Calculated properties

## layered hexagonal (held flat) AlN with Ca on 8.33% of the cation sites and Ti on 8.33% of the cation sites, clamped to the wurtzite phase's (0001) plane at -1% biaxial strain, one quasi-random Al40Ca4Ti4N48 cell
r²SCAN+rVV10 results
CN_eff(N): 3.3
mean interatomic distance from N to its bonded neighbors: 1.826 Å

## pristine TiN(100), surface Ti atom (bonded to H and 5 N; level with the adsorbate-free surface's top heavy atom) beside reacted BuPO3H2 (split into C4H10O3P (on Ti) and H (on Ti)), areal coverage of 0.56 per square nanometer
PBEsol ΔSCF on r²SCAN+rVV10 geometries results
remark: its lab check passed, but had no case like this; other products may be lower
Ti 2p3/2 CLS relative to the substrate component: 0.11 eV

## H loss from SiH3Cl* to give SiH2Cl* and H* on the Si-terminated (112) facet of tetragonal-phase MoSi2 already carrying 19.4 Mo adatoms per nm², slab area 1.24 × 10⁻¹⁴ cm² per cell
harmonic transition-state theory on rev-vdW-DF2 results
remark: this method missed its lab check on clean surfaces' barriers; the path may rise further; only an estimate, as no saddle converged
common logarithm of the reaction probability per molecule striking the surface from the gas at 300 °C: 0.0

## isolated Ag adatom at the A step of stepped Hf(0001) (square microfacet)
transition-state theory on r²SCAN+rVV10 with PBEsol's prefactor results
remark: this method missed its lab check on barriers; the slab's magnetism may be an artefact; only a scale, as the barrier is under 3 kT
terrace hopping rate per path at 250 °C: 7.7e+10 s⁻¹
terrace hopping rate per path at 400 °C: 1.5e+11 s⁻¹

## Ga2O3 in the amorphous phase, Ga atom (bonded to 4 O; 2.44 Å from the defect) at interstitial H (charge -1; as a hydroxyl; nearest metals Ga at 2.4 Å, Ga at 2.5 Å, Ga at 2.6 Å, Ga at 2.6 Å and Ga at 2.9 Å)
DFT-r2SCAN results
remark: such values missed their lab check; a learned potential made the glass; metals trap two of the electrons; includes a lasting rearrangement of the glass
C_Q (e²qQ/h) of ⁷¹Ga: -16.7 MHz
η (EFG): 0.83

## GeSe glass, reaction Ge-Se + HCl → Ge-Cl + H-Se of one molecule with one Ge-Se bond, breaking one 2.55 Å bond, chosen for its low saddle-point energy, between an attacked Ge with 2 Se ligands and a leaving Se linking 2 Ge at an angle of 107°
r²SCAN+rVV10 results
remark: a learned potential made the glass; the attacked bond doesn't fully break
zero-point vibrational energy (ZPVE) correction to the saddle-point energy relative to the free molecule and the gas-free glass: -0.03 eV
zero-point vibrational energy correction to the reaction energy (isolated molecule and bare glass as reactants): 0.05 eV

## parallel-plate capacitor of wurtzite-type Al0.67Sc0.33N(0001) with both Mo(110) plates grounded, 8 cation planes thick, ordered alloy with zigzag chains of the rarer cation, bcc Mo strained to fit the film, abrupt single-domain model, with 1/3 H added for each outermost cation at its top interface
r²SCAN+rVV10 results
remark: not checked against measurements
difference in average electron barrier height of the two interfaces (polarization up minus down): -0.01 eV
energy difference between the two polarisation directions (upward minus downward): -0.32 J/m²
bias VTE on the top electrode for degenerate ±P states (linear approximation): 0.15 V

## amorphous In-Zn oxide (In:Zn = 5:1), O atom (bonded to 3 In; 3.68 Å from the defect) at interstitial H (charge -1; as H on metal; nearest metals In at 1.9 Å, In at 1.9 Å, In at 2.3 Å, In at 3.0 Å and Zn at 3.6 Å)
DFT-r2SCAN results
remark: not checked against measurements; a learned potential made the glass; usually not the lowest form at this charge; without the cell's charged background, about 0.2 eV higher per unit of positive charge; with the core hole its sign may differ
O 1s binding energy shift in the initial-state approximation, relative to the O mean in the pristine film: -0.21 eV
initial-state O 1s core-level binding energy shift relative to the same atom in the defect-free structure: 0.09 eV

## AlP in F-43m, Cu on Al's site at the P core of the 30° Shockley partial, Burgers vector 1/6⟨112⟩, line along ⟨110⟩, glide plane (111), core structure: glide set, with its core atoms paired along the line, one defect per 15.5 Å of line
DFT-r2SCAN results
nearest-neighbor distance of Cu at the dislocation core, charge state -1: 2.32 Å
Löwdin Q(Cu), core site, charge state -1: 0.83 e
m_Hirshfeld(Cu) at the dislocation core, q = -1: 0.30 μ_B
distance of the lowest-energy site from the dislocation core centre, charge state -1: 1.8 Å
Voronoi excess volume, before segregation, of its most favourable core site at charge -1: 8.7 %

## amorphous InGaZnO4 (cooled at 270 K/ps), O atom (bonded to 1 In, 1 Ga and 1 Zn; 3.38 Å from the defect) at interstitial H (charge -1; as a hydroxyl; nearest metals In at 2.4 Å, In at 2.6 Å, Zn at 2.6 Å, Zn at 2.8 Å and Ga at 2.9 Å)
DFT-r2SCAN results
remark: such values missed their lab check; a learned potential made the glass; it may ionize in a larger cell; metals trap two of the electrons, and in HSE06 such forms are almost never as stable as charge +1; includes a lasting rearrangement of the glass
¹⁷O quadrupole coupling C_Q (eQV_zz/h): 4.63 MHz
η (EFG): 0.48

## the aqueous conversion of [La(H3SiO4)(OH)(H2O)6]⁺ (square antiprismatic, singlet, ligand bound by 1 O, protonated at O ×3) to [La(H3SiO4)(OH)(H2O)5]⁺ (capped trigonal prismatic, singlet, ligand bound by 1 O, protonated at O ×3), balanced by liquid water; ligand, in any protonation state: silicate
PBE0-D3(BJ)/SMD//B3LYP-D4 with no outer waters results
remark: not checked against measurements
ΔG°(25 °C): 5.0 kJ/mol

## amorphous In-Zn oxide (In:Zn = 1:2), O atom (neighbours Zn at 1.97 Å (which has 4 O), Zn at 2.02 Å (4 O), Zn at 2.12 Å (5 O), In at 2.44 Å (6 O)), defect-free, quenched sample 3, 1 eV broadening, energy scale calibrated to ZnO's measured peak
LAK with a full core hole on r²SCAN geometries results
remark: such values missed their lab check; a learned potential made the glass
O K-edge absorption onset at a cross section of 0.25 Mb: 531.26 eV
O K-edge XAS centroid (528–548 eV): 538.21 eV
X-ray absorption peak energy Ep (O K edge, 1st of 3 peaks): 533.0 eV
energy of the 2nd of 3 maxima in the oxygen K-edge X-ray absorption spectrum: 538.5 eV
hν at O K-edge XAS peak 3 of 3: 547.4 eV

## In_Zn-doped cubic ZnS (F-43m) at 1.56% Zn-site occupancy (4.0×10^20 cm^-3), periodically doped with neutral impurities, r2SCAN cell parameters from before doping, excluding SOC
TASK on r²SCAN geometries results
remark: not checked against measurements
theoretical average majority-spin in-gap impurity band energy relative to the VBM: 2.85 eV
theoretical E_min − E_VBM for the majority-spin impurity band in the gap: 2.73 eV
theoretical top of the majority-spin in-gap impurity band relative to the VBM: 2.87 eV
filling fraction of the dopant-induced majority-spin band in the gap: 100 %
projection of the spin-up (majority) in-gap impurity band onto the In atom: 37 %
in-gap IB weight on the NN atoms of In (majority spin, ↑): 53 %

## rocksalt CaO with 4 Ca replaced by Zn in a supercell of 16 formula units, P1, one SQS, σij = 0, pseudocubic frame with a ≤ b ≤ c
DFT-PBEsol results
remark: not checked against measurements; functionals give different space groups
lattice parameter a: 4.598 Å
b-axis length: 4.685 Å
lattice parameter c: 4.687 Å
volume per formula unit: 25.24 Å^3
largest cell-angle deviation Δθ_max from 90°: 0.1 deg

## amorphous In-Ga-Zn oxide (In:Ga:Zn = 5:1:6), Zn atom (bonded to 6 O; 3.68 Å from the defect) at an O vacancy (charge 0; the missing O was bonded to 1 In, 1 Ga and 2 Zn; nearest metals Ga at 1.4 Å, Zn at 1.6 Å, Zn at 1.7 Å, In at 2.7 Å and Zn at 3.3 Å)
DFT-r2SCAN results
remark: such values missed their lab check; a learned potential made the glass
electric quadrupole interaction constant C_Q(⁶⁷Zn): -17.6 MHz
η (EFG): 0.84

## bare NiSi(010), in the setting Pnma, whose b is the shortest axis, C atom (bonded to H, 2 C and Mg; one of 5 alike) of adsorbed MgCp2 (with a ligand detached from its metal), coverage 0.89 per nm²
r²SCAN ΔSCF on r²SCAN+rVV10 geometries results
remark: not checked against measurements; the thin slab distorts; the surface is metastable, as it has a lower form; partly dissociated, with a bond stretched by over 18%; at best metastable, as a reacted form is lower; a charge-transfer final state, so the main line may lie higher
core-level C 1s binding-energy shift (relative to C bonded to H, 2 C and Mg in gaseous MgCp2, after adding the adsorbate-free surface's work function): -0.89 eV
final-state (screening) part of the C 1s shift (relative to C bonded to H, 2 C and Mg in gaseous MgCp2, after adding the adsorbate-free surface's work function): -1.59 eV

## Si in Fd-3m, cubic, interstitial Zn in the core of the full 60° dislocation, Burgers vector 1/2⟨110⟩, line along ⟨110⟩, glide plane (111), core structure: glide set, with a 5/7 ring and its core atoms paired along the line, one defect per 15.4 Å of line
dielectric-dependent r²SCAN hybrid on r²SCAN geometries results
remark: the same calculation in r2SCAN missed its lab check
dislocation binding energy with the Fermi level at the middle of the band gap, positive if attractive, defect charge +1 in the bulk and 0 at the dislocation core: 1.48 eV

## ordered Hf0.5Zr0.5O2 in Pc, monoclinic, complex of an Y substitutional on Hf and a Mg substitutional on Hf, polar orthorhombic phase, Hf and Zr in alternate (001) planes, charge 0, spin 1/2, about C1 symmetry, nucleus: Zr with 7 O at 2.06 to 2.27 Å, 2.1 Å from the atom with the most spin
DFT-HSE06 results
remark: a lower, rearranged state exists
quadrupole interaction constant eQV_zz/h for zirconium-91: -43.5 MHz
quadrupole asymmetry parameter: 0.26
Voronoi atomic spin population ρ: -0.008 electrons
Ns↑ − Ns↓ in the atom's PAW sphere: -0.002 electrons
integrated d spin density inside the atomic PAW sphere: -0.007 electrons

## a-In–Ga–Zn–O with cation ratio In:Ga:Zn = 1:3:2, Ga atom (with a share of the trapped electrons; neighbours O at 1.88, 1.91, 2.03 and 2.16 Å; nearest metal Ga at 2.44 Å; 1.58 Å from the defect) at an O vacancy (charge 0; the missing O was bonded to 1 In and 2 Ga; nearest metals Ga at 1.6 Å, Ga at 1.8 Å, In at 2.5 Å, Ga at 3.0 Å and Zn at 3.2 Å)
DFT-r2SCAN results
remark: not checked against measurements; a learned potential made the glass; with the core hole its sign may differ
Ga 1s binding energy shift in the initial-state approximation, relative to the Ga mean in the pristine film: 0.15 eV
initial-state Ga 1s core-level binding energy shift relative to the same atom in the defect-free structure: 0.21 eV

## amorphous ternary oxide containing indium and gallium in a mole ratio of 3 to 1, In atom (bonded to 5 O and 1 H; to 6 O without the defect; 2.17 Å from the defect) at an O vacancy holding one H (charge +1; as H on metal; the missing O was bonded to 3 In and 1 Ga; nearest metals Ga at 1.8 Å, In at 2.2 Å, In at 2.3 Å, In at 2.8 Å and Ga at 3.4 Å)
HSE06 on r²SCAN geometries results
remark: such values missed their lab check, which had only other elements; a learned potential made the glass
quadrupole coupling constant C_Q of ¹¹⁵In: -60 MHz

## 2H-WSe2 in P63/mmc, hexagonal, complex of a Cl substitutional on Se and a Cl substitutional on Se, 2H polytype, at the measured lattice, charge -1, C2v but nearly D3h symmetry, atom: the other of the defect's two Cl, with 3 W as neighbours
DFT-r2SCAN results
highest single-atom vibrational wavenumber with all other atoms frozen: 226 cm^-1
Einstein wavenumber along the intermediate principal axis (all other atoms fixed): 205 cm^-1
lowest vibrational wavenumber from the single-atom partial Hessian (all other atoms frozen): 191 cm^-1

## beta-Si3N4 in P63/m, Mg on Si's site next to Si on N's site, charge 0, spin 1/2, on the N site with 3 Si at a mean 1.73 Å, about Cs symmetry
DFT-HSE06 results
total magnesium spin population: 0.13 electrons
total nitrogen spin population: 0.28 electrons
total silicon spin population: 0.59 electrons

## WS2 in P63/mmc, hexagonal, 2H polytype, pure shear stress on the (0001) plane in the [2-1-10] direction
optB88-vdW results
true stress in shear at 1.4% strain: 0.19 GPa
true stress in shear at 3.5% strain: 0.43 GPa
true stress in shear at 5.2% strain: 0.53 GPa
true stress in shear at 6.1% strain: 0.56 GPa
true stress in shear at 6.5% strain: 0.56 GPa
true stress in shear at 7% strain: 0.56 GPa

## Hf0.5Zr0.5O2:Sn (6.25 cat%) in the monoclinic P21/c phase, polar-phase (111) in-plane lattice, ε∥ = 0%, this phase in its lowest-energy epitaxial orientation, single quasirandom Hf15Zr15Sn2O64 supercell
DFT (LDA) results
remark: not checked against measurements; the monoclinic phase is strongly distorted
total energy difference with respect to the Pca2_1 ferroelectric film: 46.4 meV per formula unit

## amorphous phase of Ni30Al45N25, liquid-quenched
r²SCAN on PBEsol geometries results
remark: its elements have begun to separate, so it may depend on the cell's size; not fully relaxed; a learned potential made the glass
N(EF): 0.29 states/(eV atom)

## S at the symmetric (20-21)[1-210] tilt GB in Ru (hcp), replacing Ru, 4.18 solute atoms per nm²
DFT-r2SCAN results
nearest-neighbour S–Ru spacing (minimum): 2.37 Å
shortest sulfur-sulfur distance: 2.70 Å
Bader charge on the sulfur solute: -0.54 e
GB expansion along the plane normal, referenced to the clean GB: -0.09 Å

## bare W(110), surface W atom (bonded to 10 W, and to C and O of the adsorbate; 0.1 Å above the adsorbate-free surface's top heavy atom; one of 6 alike) beside the adsorbed product of the step CCTBA → CO* + C11H10Co2O5* (CCTBA dissociates at its Co-C bond), coverage 0.88 per nm²
RPBE ΔSCF on r²SCAN+rVV10 geometries results
remark: its lab check passed, but had no case like this; the product may have lower forms
W 4f7/2 BE (vs. EF, one-point calibration to experiment): 31.31 eV
W 4f7/2 CLS relative to the substrate component: -0.08 eV

## Si2N2O in Cmc21, Ni on Si's site, charge -1, spin 3/2, about C1 symmetry, nucleus: Si with 1 O at 1.63 Å and 3 N at 1.69 to 1.73 Å, 3.05 Å from the atom with the most spin
DFT-HSE06 results
remark: the isotropic part lacks core polarization
weakest principal silicon-29 hyperfine coupling: 0.12 MHz
²⁹Si A-tensor principal component of second-largest magnitude: -0.62 MHz
largest-magnitude principal value of the ²⁹Si hyperfine tensor: -1.45 MHz

## wurtzite-structure Zn0.67Mg0.33O with 16.7% of its cation sites occupied by Ca, fully relaxed Zn24Mg16Ca8O48 supercell, one special quasi-random structure
DFT-r2SCAN results
remark: not checked against measurements
longitudinal wave velocity along the c axis at constant electric displacement: 6.46 km s⁻¹

## ZnO, vanadium substitutional on Zn, charge +1, spin 1, about C3v symmetry, nucleus: O with 1 V at 1.91 Å and 3 Zn at 2.02 to 2.04 Å, 1.91 Å from the atom with the most spin, mean of 3 alike
DFT-HSE06 results
site-projected net spin of p character (PAW sphere): 0.004 electrons

## gaseous Zr(tBu)(OMe)3, name: (tert-butyl)trimethoxozirconium
ωB97X-D3(BJ) results
zero-point energy: 6.659 eV

## organosilicate glass (SiCOH) with one methyl group to each Si (modelled as Si22C22O33H66), reaction Si-CH3 + CH3OH → Si-OCH3 + CH4 of one molecule with one Si-CH3 bond, at one 1.85 Å bond picked for a low transition state, with the attacked Si bonded to 2 O and 2 C, and the leaving C to 3 H and 1 Si at angles of 111°, 111° and 112° to the bond
r²SCAN+rVV10 results
remark: this method missed its lab check on reaction energies; the glass is a bond-switching model
energy of reaction (referenced to the free gas and pristine glass, with the byproduct desorbed to the gas phase, negative when favorable): -1.30 eV